When As on Ga's site in ZnInGaO4 (R3m) (ordered model, charge +2, no free-carrier scattering, 1e20 defects/cm³, 300 K, relaxation-time approximation) is calculated with r2SCAN + T-matrix and Boltzmann transport (remark: this method missed its lab check on dopants that give free carriers; the defect's scattering is probably a little low; the real, disordered material conducts heat much less well), the 50% accumulation frequency of the lattice thermal conductivity is 1.6 THz and the phonon mean free path ℓ at which the normalised accumulated κ is 50% is 220 nm. When a complex of a H interstitial defect and a Si vacancy defect (H_i–Vac_Si) in alpha-quartz SiO2 (charge 0, spin 1/2, about C1 symmetry, nucleus: Si with 4 O at 1.60 to 1.62 Å, 3.6 Å from the atom with the most spin) is calculated with DD-PBE0 on HSE06 geometries, the Voronoi spin population of the atom is 0.000 electrons.